Computed values

HSE06 at r2SCAN's lattice gives substitutional sodium on the zinc site (NaZn) in B4 zinc oxide (-1 charge state, C_3v configuration) a mean Na–O distance (defect Na to 4 O neighbours) of 2.177 Å.